Sn2PbGeSi4O16 (space group Cm)
functional: rSCAN
remark: doubtful: it includes the strain energy of another functional's geometry
E_mix (ref. SnGeSi₂O₈ and SnPbSi₂O₈, both Pm): 8.957 meV per atom